| crystal | space group | method | remark | E_f [eV atom⁻¹] | measured |
|---|---|---|---|---|---|
| InAuTe2 | P-4m2 | MS2 | doubtful: it includes the strain energy of another functional's geometry | -0.2 | - |
| ZrTiN2 | P-6 | WC | doubtful: it includes the strain energy of another functional's geometry | -1.8 | - |
| In4AsPBi2 | I-4 | r²SCAN | - | -0.2 | - |
| Ga7NP3Sb3 | R3m | LDA | doubtful: it includes the strain energy of another functional's geometry | -0.1 | - |
| KNO2 | Imm2 | HSE06 | - | -0.9 | KNO2 (phase not stated): formation enthalpy -88.5 kcal/mol (298 K) |
| Ba4P2ClBr | P2/m | PBEsol | - | -1.7 | - |
| Sn2CaSrO6 | Imm2 | MACE-MPA-0 (machine-learned potential) | - | -2.4 | - |
| Sr2CdSb2 | Cmc21 | optB88-vdW | - | -0.9 | - |
| Os2SrO6 | P-31m | SOGGA11 | - | -1.1 | - |
| In4As3Bi | P-43m | PBEsol | - | -0.1 | - |
| RaLi2SiS4 | I-42m | PBEsol+SOC | - | -1.4 | - |
| Ag6SbAsO8 | P23 | PBEsol | - | -0.5 | - |